Computed values

HSEsol run on beryllium tin antimonide BeSnSb2 [I-42d, no. 122] finished: volume = 27 Å³ per atom
DFT (r2SCAN) run on AgCuI2 [I-42d] finished: volume = 31 Å³ per atom
r2SCAN+U run on thallium vanadium oxide TlV4O8 [Cm, no. 8] finished: volume = 11 Å³ per atom
r2SCAN+rVV10 run on barium zirconium sulfide Ba6ZrS8 [Fm-3m, no. 225] finished: volume = 33 Å³ per atom